DFT results

## β-MgAgSb
SCAN results
density of states within about 0.4 eV of the Fermi level: 0.314 states/eV per atom

## GaIn₂AsP₂ (Cc, monoclinic), (010)-oriented surface, 12.3 Å slab
DFT-LDA results
remark: doubtful: it includes the strain energy of another functional's geometry
surface energy: 0.80 J/m²

## ordered Hf₀.₅Ti₀.₅GeO₄ (Immm, orthorhombic)
GGA-PBEsol results
mean electronic relative permittivity: 5.312

## Janus SnSSe (P3m1, trigonal), 2D slab, 4 layers thick
HSE06@PBE results
remark: doubtful
electron affinity: 5.76 eV

## IrCoGeSi (P21), neutral Ge-on-Si antisite, 32-atom cell, from the pure elements
GGA-PBEsol results
defect formation energy: 0.76 eV

## Ga (Cmce), (100) surface, 6.8 Å film
GGA-PBEsol results
mean distance to the nearest neighbour: 2.561 Å
distance between the film's outermost nuclei: 4.412 Å
shortest distance between two atoms: 2.548 Å

## ordered Sn₀.₅Ge₀.₅O₂ (Cmmm, orthorhombic), (100)-oriented surface, 6.5 Å slab
HSE results
calculated band gap: 2.67 eV

## WSeTe (P-3m1, trigonal), 2D slab, 1-layer slab
HSE06@PBE results
remark: doubtful
ionization potential: 4.77 eV